First-principles data

crystal	space group	case	experiment	functional	remark	result
calcium oxide (CaO$_{4}$)	P2/m	-	-	SCAN+rVV10	-	N(E) within ~0.2 eV of E$_{F}$ 0.857 states/eV per atom
PdPt$_{3}$Zn$_{4}$ intermetallic	P4/mmm	-	-	PET-OMAD-S (machine-learned potential)	without LO-TO splitting	highest-frequency Γ mode without LO–TO splitting 215 cm⁻¹
iridium cobalt silicide (IrCo$_{2}$Si$_{3}$)	P4/mmm	-	-	PET-OMAD-S (machine-learned potential)	-	incompressibility 242 GPa
SrAsH	P2$_{1}$/m	(010)-plane biaxial strain: -1.6%	-	DFT-HSE06	-	volume per atom 21.9 Å³ per atom
4H-zinc monosulfide	-	+2% strain along [11-20], no Poisson relaxation	unstrained ZnS (4H, P63mc): band gap = 3.85 eV	DFT-HSE06	-	calculated E$_{g}$ (direct) 3.316 eV
hafnium monosilicide	P6$_{3}$/mmc	-	-	r2SCAN+rVV10	-	N(E) within ~0.2 eV of E$_{F}$ 0.149 states/eV per atom
titanium telluride (Ti$_{2}$Te)	P6$_{3}$/mmc	-	-	SCAN	-	N(E) within ~0.2 eV of E$_{F}$ 0.664 states/eV per atom
In$_{2}$AlPTe$_{3}$	Cm	-	-	DFT-PBEsol	doubtful: differences from other cells or methods may come from unequal k-meshes, smearings or other settings	highest Γ-point phonon frequency of the simulation cell 365.0 cm⁻¹
TaNb$_{2}$CN$_{2}$	Cm	-	-	DFT-r2SCAN	-	a 7.722 angstrom; lattice constant b 2.983 angstrom; unit cell dimension c 5.899 angstrom; mass per unit volume 10.21 g/cm3; average distance from each atom to its closest neighbor 2.232 angstrom; conventional unit cell angle β 103.0 °
barium lanthanum tantalum oxide (Ba$_{2}$LaTaO$_{6}$)	R-3	(0001)-plane biaxial strain: -3%	-	vdW-DF2	-	elastic strain energy 20.23 meV/atom; mean in-plane stress σ$_{∥}$ (positive = tensile) -5.993 GPa
TlAsF6	R-3	-3% biaxial strain in the (11-20) plane	-	DFT-PBEsol	without LO-TO splitting	highest-frequency Γ mode without LO–TO splitting 649 cm⁻¹
TiPtZn	Cmcm	on the lattice of HfPtZn	-	DFT-HSE06	-	N(E) within ~0.2 eV of E$_{F}$ 0.362 states/eV per atom
dimagnesium iron hexahydride	Fm-3m	-	-	DFT (LDA)	-	calculated band gap 1.74 eV
NbWV$_{4}$ intermetallic	F-43m	lattice fixed to that of MnWV$_{4}$	-	DFT-PBEsol	-	N(E) within ~0.2 eV of E$_{F}$ 0.515 states/eV per atom
dinickel boride	P6$_{3}$/mmc	lattice fixed to that of Pt$_{2}$B	-	PET-OMat-S (machine-learned potential)	without LO-TO splitting	highest-frequency Γ mode without LO–TO splitting 440 cm⁻¹
tungsten niobium carbide (WNb$_{2}$C$_{3}$)	Amm2	-	-	DFT-r2SCAN	-	ρ(300 K) 62.9 uOhm cm